Calculations on CoCp2 adsorbed on bare W(110) (coverage 0.88 per nm², intact) with r²SCAN+rVV10 (remark: partly dissociated, with a bond stretched by over 18%) yield a shortest interfacial Co-W bond, adsorbate Co to substrate W of 2.56 angstrom, a shortest interfacial C-W bond, adsorbate C to substrate W of 2.18 angstrom, a shortest interfacial H-W bond, adsorbate H to substrate W of 1.98 angstrom, a largest Co-C bond length change, adsorbed minus free molecule of 1.464 angstrom, a largest C-C bond length change upon adsorption of 0.130 angstrom and a largest C-H bond length change, adsorbed minus free molecule of 0.112 angstrom.